compound; symmetry; theory; remark; result
inverse perovskite Yb₃PbO; -; r2SCAN + spin-orbit coupling; "The undoped crystal's own electrons and holes change the coefficient by 10 μV/K or more up to 10²¹ per cm³ at 300 K, up to 10²¹ at 600 K and up to 10²¹ at 900 K, and the second set's often at heavier doping and lower temperature too. Those values, of which some even have their sign reversed, hang on the overlap, and on giving electrons and holes the same relaxation time. r2SCAN can close a real gap; The holes are so heavy that they may hop rather than move in bands, which the calculation assumes"; "intrinsic Seebeck coefficient at 300 K with DOS scattering -86 μV K⁻¹; intrinsic Seebeck coefficient at 600 K with DOS scattering -63 μV K⁻¹; intrinsic Seebeck coefficient at 900 K with DOS scattering -56 μV K⁻¹"
Ca4P2O; I4/mmm; r2SCAN + spin-orbit coupling; -; intrinsic Seebeck coefficient at 900 K with DOS scattering -860 μV K⁻¹